compound, space group, functional, remark, formation energy [eV per atom]
Bi₄As₂Se₃, "P3̄m1, trigonal", optB86b-vdW, doubtful: it includes the strain energy of another functional's geometry, -0.20
SnSi₅C₄Ge₂, "P3m1, trigonal", SevenNet-0 (machine-learned potential), -, 0.24
Cs₂CdO₂, "I4/mmm, tetragonal", PBEsol, -, -1.12
Ti₂S₂SeTe, "P3m1, trigonal", LDA, -, -1.20
MgAlNS, "P4/mmm, tetragonal", LDA, -, -0.85
Sc2GaSi2, P4/mbm, PET-OMat-S (machine-learned potential), -, -0.65
YBi₃O₂S₄, "Cm, monoclinic", SevenNet-0 (machine-learned potential), -, -1.09
LuPt2Al3, P6/mmm, LDA, -, -0.98